Calculated properties

| formula | case | functional | remark | result |
|---|---|---|---|---|
| non-crystalline HfO2 with 6.7 surface OH groups per square nanometer | reaction O-H* + GaCl3 → O-GaCl2* + HCl, 1.19 nm² supercell, gas pressure 10 Pa | transition-state theory on r2SCAN+rVV10 | this method missed its lab check on sticking probabilities; a by-product's leaving isn't counted; a lower path may exist; an upper limit; includes a surface proton's move; one patch of a glass that a learned potential made; the adsorbed product is no minimum; the products lie above the transition state; the saddle covers only an earlier part of the step; with estimated vibrations | log10 of the net rate per site in s⁻¹, ignoring competing reactions (150 °C) -2.0; log10 of the net rate per site in s⁻¹, ignoring competing reactions (250 °C) 0.8; log10 of the net rate per site in s⁻¹, ignoring competing reactions (350 °C) 2.6; log10 of the net rate per site in s⁻¹, ignoring competing reactions (450 °C) 3.8 |
| non-crystalline SiO2 with 4.1 surface OH groups per square nanometer | bis(cyclopentadienyl)nickel adsorbed on a full inhibitor layer of (dimethylamino)trimethylsilane (bound by SiMe3(NMe2) + H* → SiC3H9* + C2H7N; 2.8 per nm²), less one molecule per cell,, lateral cell area: 1.45 nm² | r2SCAN+rVV10 | not checked against measurements; one patch of a glass that a learned potential made; the slab has a lower form | molecular adsorption energy (negative if bound) -0.69 eV |
| a-Si3N4 with an areal density of 4.3 per nm² for NH2 and 4.3 per nm² for NH | reaction [C7H5O2]* + MoO2Cl2 → Cl* + [C7H5O2]MoO2Cl at a full inhibitor layer of benzoic acid (bound by PhCOOH + NH2* → C7H5O2* + NH3; 4.3 per nm²), less one molecule per cell,, lateral cell area: 1.16 nm² | r2SCAN+rVV10 | not checked against measurements; its edge-sharing tetrahedra may be unusually reactive; one patch of a glass that a learned potential made; the slab has a lower form | reaction energy (from the separated reactants to the adsorbed products) 0.04 eV |
| clean Ru(0001) | reaction [C4H9S]* + TaCl5 → Cl* + [C4H9S]TaCl4 at a full inhibitor layer of butanethiol (bound by BuSH → C4H9S* + ½ H2; 5.7 per nm²), lateral cell area: 1.57 nm² | rev-vdW-DF2//r2SCAN+rVV10 | not checked against measurements | reaction energy (from the separated reactants to the separated products) 1.80 eV |
| pristine (100) surface of TiN | Mo(CO)6 adsorbed on a full inhibitor layer of HCOOH (bound by HCOOH → CHO2* + ½ H2; 5.6 per nm²), less one molecule per cell,, lateral cell area: 1.78 nm² | r2SCAN+rVV10 | not checked against measurements; its electronic state is in doubt | molecular adsorption energy (negative if bound) -0.93 eV |
| clean W(110) | reaction Hf(MeCp)2Me2 → Hf(MeCp)Me2* + MeCp* (Hf(MeCp)2Me2 = dimethylbis(methylcyclopentadienyl)hafnium) at a full inhibitor layer of acetic acid (bound by AcOH → C2H3O2* + ½ H2; 7.4 per nm²), less one molecule per cell,, 1.48 nm² supercell, gas pressure 10 Pa | transition-state theory on optB88-vdW//r2SCAN+rVV10 | not checked against measurements; a surface atom is drawn up, over an unknown barrier; from a constrained structure, not a true saddle; its electronic state is in doubt; the inhibitors move aside, over an unknown barrier; with estimated vibrations | log10 of the rate constant of the reaction from the adsorbed state in s⁻¹ (250 °C) -47.9 |
| clean Cu(110) | reaction RuO4 → RuO3* + O*, 1.08 nm² supercell, gas pressure 10 Pa | transition-state theory on r2SCAN+rVV10 | this method missed its lab check on sticking probabilities; the product can fall back, so it assumes a further step that takes 1 s | log10 of the net rate per site in s⁻¹, ignoring competing reactions (150 °C) -0.7; log10 of the net rate per site in s⁻¹, ignoring competing reactions (250 °C) -0.6; log10 of the net rate per site in s⁻¹, ignoring competing reactions (350 °C) -0.5; log10 of the net rate per site in s⁻¹, ignoring competing reactions (450 °C) -0.4 |
| Si(100)-(2×1) with one Si–NH2 and one Si–H per dimer and all Si–NH2 sites along the same edge of the row | reaction N-H* + Ru(EtCp)2 → N-Ru(EtCp)* + EtCpH (Ru(EtCp)2 = bis(ethylcyclopentadienyl)ruthenium) at a full inhibitor layer of butanethiol (bound by BuSH + NH2* → C4H9S* + NH3; 3.4 per nm²), less one molecule per cell,, 1.18 nm² supercell, gas pressure 10 Pa | transition-state theory on rev-vdW-DF2//r2SCAN+rVV10 | not checked against measurements; crowded by its periodic images; with estimated vibrations | log10 of the rate constant of the reaction from the adsorbed state in s⁻¹ (250 °C) -20.6 |